An O atom (bonded to 1 In, 1 Ga and 2 Zn; 3.14 Å from the defect) at an O vacancy with one H 2.7 Å away (charge -1; as H on metal; the missing O was bonded to 2 In and 1 Zn; the metals nearest to the vacant site are Zn at 1.7 Å, In at 1.7 Å, In at 2.3 Å, Zn at 3.2 Å and In at 3.3 Å) in low-density amorphous InGaZnO4 (5.53 g/cm³) was studied in HSE06 on r2SCAN geometries (remark: such values missed their lab check; a learned potential made the glass; metals trap two of the electrons, and in HSE06 such forms are almost never as stable as charge +1; the sign means little, as η is near 1), where its quadrupole coupling C_Q of ¹⁷O equals 4.25 MHz.

An O atom (bonded to 3 In and 1 Ga; 3.03 Å from the defect) at an O vacancy (charge 0; the missing O was bonded to 3 In and 1 Ga; nearest metals In at 1.9 Å, In at 2.1 Å, In at 2.4 Å, Ga at 2.4 Å and Ga at 3.7 Å) in amorphous In-Ga-Zn oxide (In:Ga:Zn = 3:2:1) was studied in LAK on r2SCAN geometries (remark: such values missed their lab check; a learned potential made the glass; it may ionize in a larger cell), where its quadrupole coupling C_Q of ¹⁷O equals -1.86 MHz.